| compound | space group | case | theory | remark | result |
|---|---|---|---|---|---|
| V3W5 | Im-3m, No. 229 | -2.4% axial strain in the [111] direction | MACE-MPA-0 (machine-learned potential) | - | E(ε) − E(0) 6.351 meV/atom; axial stress under uniaxial loading (tensile positive) -5.795 GPa |
| In3Ga4SbAs6 | Cm | -2% biaxial strain in the (001) plane | HSE06 hybrid DFT | - | computed minimum direct band gap 0.365 eV |
| Cs2Rb2TeSe | Aem2, No. 39 | - | MACE-MPA-0+D3(BJ) (machine-learned potential) | - | incompressibility 16 GPa |
| C4H5N3Te | P-1, No. 2 | - | GLLB-SC | - | mh* (harmonic average over directions) 2.574 m₀ |
| InAl4N5 | Imm2, No. 44 | - | DFT-LDA | doubtful | mh* (harmonic average over directions) 1.082 m₀ |
| NaAuH2S2 | Pm, No. 6 | - | GGA-PBEsol | - | formation energy per atom -0.33 eV/atom |
| Ba2MnO3 | P-3m1, No. 164 | - | optB86b-vdW | - | largest local magnetic moment (spin contribution) 4.443 μ_B |
| RbZn2Br5 | C2, No. 5 | - | M05-2X | - | computed E_gap 7.36 eV |
| TiPtPb | F-43m | on the lattice of HfPtPb | HSE06 hybrid DFT | - | incompressibility 101 GPa |
| Sr2FeWO6 | Fm-3m | no spin | GGA-PBEsol | doubtful | length of lattice vector a 7.719 Å; D_calc 7.380 g cm⁻³; average nearest-neighbor distance 2.088 Å |
| MgZn3O4 | Pm, No. 6 | -1.5% axial strain in the [001] direction | PET-OMat-S (machine-learned potential) | - | E(ε) − E(0) 1.040 meV/atom; axial stress under uniaxial loading (tensile positive) -1.779 GPa |
| Li2CaNb2O7 | I4/mmm, No. 139 | - | GW (G₀W₀@r²SCAN) | - | computed minimum direct band gap 3.547 eV |
| MgLi2SiS4 | C2, No. 5 | - | PET-OMat-S (machine-learned potential) | - | volume per atom 20.6 A^3/atom |
| Na3LiGa4C4 | P-6m2 | - | HSE06 hybrid DFT | - | computed E_gap 0.64 eV |
| TaIrNi2 | P4/mmm, No. 123 | - | r2SCAN meta-GGA | - | electronic DOS in a window of about ±0.2 eV centered on the Fermi energy 0.323 states/eV per atom; Fermi velocity averaged over the Fermi surface 2.820 10⁵ m/s; G_VRH 130.2 GPa; modulus of elasticity (Hill average) 337.1 GPa; c11 416.4 GPa; c12 239.9 GPa |
| PbGe3C | Imm2 | on the lattice of SnGe3C | r2SCAN meta-GGA | - | electronic DOS in a window of about ±0.2 eV centered on the Fermi energy 0.192 states/eV per atom |